Computed values

| Formula | Method | Remark | Diffusion barrier of the Cl interstitial or interstitialcy along [1-20] [eV] |
|---|---|---|---|
| Cl diffusion along the Σ5 (210)[001] symmetric tilt grain boundary in fcc Ag | PBEsol | the same calculation in r2SCAN missed its lab check; may depend on the cell's width | 0.47 |